r²SCAN+SOC run on ordered Ta0.6Nb0.4W (space group P2/m, #10), neutral niobium vacancy defect, 40-atom supercell finished: DOS near EF (about ±0.4 eV) = 0.763 states/eV per atom